Calculated properties

Task: estimate the DFT-r2SCAN result for Zr3SeS5 [P31m, #157].
Answer: ion-clamped dielectric constant (r²SCAN) 8.49

Q: What does AMSET without the carriers' screening of phonons (r2SCAN's bands fitted to HSE06's, with spin-orbit coupling) give for ordered Sb2Se2.5S0.5 [R3m, #160] (temperature: 600, bands: hse06, carriers: holes, doping: 19)?
A: The AMSET-calculated hole mobility μh at 600 K is 27 cm²/(V s), the hole drift mobility along the second-best axis at T = 600 K from AMSET is 33 cm²/(V s), the Fröhlich scattering fraction for holes in the impurity-free crystal at 600 K is 90 %, the intrinsic hole–polar-phonon scattering rate at 600 K is 109.5 per ps, the AMSET-calculated mobility at 600 K for a hole concentration of 10¹⁹ cm⁻³ is 25 cm²/(V s) and the hole conductivity σp from AMSET (10¹⁹ holes/cm³, 600 K) is 41 S/cm.

Q: What does DFT-HSE06 give for Sr2Cu7O9 [P4_2/mmc, #131]?
A: The V/N is 11.5 Å³/atom.

Task: estimate the DFT-r2SCAN result for HfTa3C4 [Pm-3m, #221].
Answer: spin polarization of the current (negative for minority spin) 0.00 %, smallest principal plasma frequency 7.35 eV, plasma frequency maximized over polarization directions 7.35 eV, resistivity–MFP product 8.5 10⁻¹⁶ Ω m², minimum ρλ over the transport axes 8.5 10⁻¹⁶ Ω m² and product of bulk resistivity and mean free path along the least favourable axis 8.5 10⁻¹⁶ Ω m²

Task: estimate the DFT-r2SCAN result for the (100) surface of Pd5Al3 [Pbam, #55].
Answer: surface energy per unit area 1.68 J/m^2

Q: What does r2SCAN+rVV10 give for MgZnSe2 [P-4m2]?
A: The V/N is 24.2 Å³/atom.

Q: What does DFT-r2SCAN give for ordered Hf0.5Ti0.5Nb [F-43m, #216]?
A: The enthalpy of formation is 0.07 eV atom⁻¹.

Task: estimate the DFT-HSE06 result for 4H-aluminum nitride.
Answer: maximum directional lattice thermal conductivity κ_lat at T = 300 K (BTE with HSE06 force constants) 258.24 W/m·K

Task: estimate the DFT-r2SCAN result for the (311) surface of Ac2BiO2 [Cmce] (remark: perhaps lowered by a distortion).
Answer: surface energy per unit area 0.74 J/m^2

Q: What does r2SCAN0 give for yttrium aluminium monoclinic (YAM) (remark: without LO-TO splitting)?
A: The highest optical phonon frequency at Γ is 927 cm⁻¹.

Q: What does DFT-r2SCAN give for MoOs6 [P6_3/m, #176]?
A: The enthalpy of formation is -0.02 eV atom⁻¹.

Task: estimate the DFT-r2SCAN result for MnVO3 [Cc].
Answer: calculated minimum direct band gap 0.30 eV

Q: What does phonons at Γ and the response to a field (r2SCAN) give for Sr3As4 [Fdd2, #43] (temperature: 600, bands: hse06, carriers: electrons, doping: 19)?
A: The static dielectric constant εs (AMSET input) is 15.9 and the effective POP energy is 19 meV.

Q: What does HSE06+D3 give for GaTeI [Pnnm, #58]?
A: The magnetization M is 0.00 Bohr magnetons per atom.

Task: estimate the r2SCAN+U result for rutile chromium dioxide [P4_2/mnm, #136].
Answer: shear modulus 118 GPa and Young's modulus E 306 GPa

Task: estimate the r2SCAN+rVV10 result for KGaBiSb3 [Pnma, #62].
Answer: enthalpy of formation -0.28 eV atom⁻¹

Q: What does DFT-r2SCAN give for Si13C14P [R3, #146]?
A: The smallest eigenvalue of the plasma frequency tensor is 3.18 eV, the plasma frequency anisotropy ωp,mid/ωp,max along the principal axes is 1, the solar absorptance of a flat surface is 70 %, the visible light transmission (VLT) at 10 nm film thickness is 92 %, the localised surface plasmon Q factor (−ε1/ε2) for 633 nm light is 0.00 and the reflectivity R(λ = 633 nm) is 12 %.

Task: estimate the Boltzmann equation in r2SCAN+rVV10 result for ordered RuSe1.5S0.5 [R-3, #148] (temperature: 300).
Answer: direction-averaged lattice thermal conductivity κL at 300 K from dispersion-corrected r2SCAN 13.7 W/m·K, minimum over directions of the lattice thermal conductivity κl at 300 K from r2SCAN Boltzmann transport 12.61 W/m·K, ratio of maximum to minimum directional lattice thermal conductivity at 300 K from the Boltzmann transport equation with the r2SCAN functional 1.27, average phonon linewidth-to-frequency ratio at 300 K from the Boltzmann transport equation with r2SCAN 0.42 % and Wigner coherence term as a fraction of the total lattice thermal conductivity at 300 K (r2SCAN, Boltzmann transport) 1.71 %

Task: estimate the DFT-r2SCAN result for HfTaC [P3m1].
Answer: V/N 14.9 Å³/atom

Task: estimate the DFT-r2SCAN result for CsNi2P2 [C2/m, #12].
Answer: calculated density 4.89 g/cm3, signed distance to the hull of all other phases (positive above) -53 meV/atom, cohesive energy of the solid 3.97 eV atom⁻¹ and D(EF) 0.27 per eV per atom

Q: What does DFT-r2SCAN give for Nb4C3Br2 [P-3m1, #164] (spin-orbit: if heavy)?
A: The Allen-Dynes logarithmic average frequency ωln (r2SCAN, any SOC correction included) is 24.0 meV, the clean-limit London penetration depth (r2SCAN, with any spin-orbit correction) is 79 nm, the coherence length ξ of the defect-free superconductor from r2SCAN, with any correction for spin-orbit interaction is 66 nm, the superconducting gap variation across the Fermi surface (r2SCAN, SOC-corrected where applicable) is 44 % and the product λ⟨ω²⟩ of EPC constant and mean square phonon frequency in r2SCAN, with any SOC correction is 729 meV².

Task: estimate the DFT-HSE06 result for Be3SiAs2Se2 [P-4m2].
Answer: calculated energy band gap 1.93 eV

Task: estimate the r2SCAN+rVV10 result for AgCd2GaTe4 [I-42m, #121].
Answer: V/N 32.3 Å³/atom

Q: What does r2SCAN, of the electrons alone, at long wavelengths give for Y2BeO4 [Pnma, #62]?
A: The birefringence is 0.032 and the refr. index is 1.875.